Within PBEsol, Mg5Rh2Pt4Sn (P4/mmm, no. 123) is found to have a formation energy of -0.71 eV/atom.